Simulation summary

Compound, Symmetry, Method, Oxygen K-edge XANES linear dichroic signal [Mb], Redshift of the first oxygen K-edge peak from the conduction band onset by the Bethe-Salpeter equation [eV]
Ag2(NO3)Cl, Pnma, BSE on r²SCAN, 4.098, 3.0
β-ZnMoO4, -, BSE on r²SCAN, 4.16, 1.5
trirutile ZnTa2O6, -, BSE on r²SCAN, 0.53, 0.6
NOF, P212121, BSE on r²SCAN, 5.34, 7.6
PrCdPO, R-3m, BSE on r²SCAN, 1.78, 0.4
Ba4SrO5, R-3m, BSE on r²SCAN, 0.26, -1.8
RbLiMoO4, Cc, BSE on r²SCAN, 2.67, 4.1
monoclinic NaH3Se2O6, "P21/c, monoclinic", BSE on r²SCAN, 7.43, 3.6
orthorhombic AlOF, "Pnma, orthorhombic", BSE on r²SCAN, 1.54, 0.1
rhombohedral MgHfO3, "R-3, rhombohedral", BSE on r²SCAN, 1.40, 1.8
anti-Ruddlesden–Popper Ca4Bi2O, -, BSE on r²SCAN, 3.33, -0.7
α-GaPO4, P3121, BSE on r²SCAN, 0.90, 1.8
monoclinic ordered Ba0.2Sr0.8O, "C2/m, monoclinic", BSE on r²SCAN, 0.84, -1.1
tetragonal Dy3BiO4Cl4, "P4mm, tetragonal", BSE on r²SCAN, 1.05, -1.2
thortveitite-type In2Si2O7, -, BSE on r²SCAN, 2.60, 0.0
orthorhombic KAuO2, "Pmmm, orthorhombic", BSE on r²SCAN, 5.39, 1.9
hexagonal Sb2Si3O9, "P63/m, hexagonal", BSE on r²SCAN, 0.66, 0.9
orthorhombic ordered Sn0.5Ge0.5O2, "Cmmm, orthorhombic", BSE on r²SCAN, 2.79, -2.2
monoclinic ErO(OH), "P21/m, monoclinic", BSE on r²SCAN, 2.15, 0.8
Ho2O2(SO4), C2/c, BSE on r²SCAN, 3.11, 1.8
Sr3ScRhO6, R-3c, BSE on r²SCAN, 1.06, 2.2
zircon-type CeSiO4, -, BSE on r²SCAN, 0.566, 1.2
tetragonal Ba2HfO4, "I4/mmm, tetragonal", BSE on r²SCAN, 1.17, -0.1
monoclinic KNaTiO3, "C2/c, monoclinic", BSE on r²SCAN, 2.51, 1.2
monoclinic LiAlAs2O7, "C2, monoclinic", BSE on r²SCAN, 7.11, 2.3